At the r2SCAN+rVV10 level, the etch step (*Si)2(*SiCl)CCl + HCl(g) → (*Si)(*SiCl)CHCl + *SiCl (HCl breaking the C-Si back bond; C in place of the reacting Si atom) on Cl-terminated Si(100)-(2×1) (one Cl per dimer atom) (1.18 nm² surface cell) shows a change in zero-point energy from the adsorbed reactant to the transition state of -0.06 eV, a zero-point energy correction to the TS energy with respect to the isolated reactants of -0.05 eV, a ZPE correction to E<sub>ads</sub> (before reaction) of 0.02 eV and a zero-point vibrational energy (ZPVE) contribution to the reaction energy from isolated reactants to product of 0.17 eV.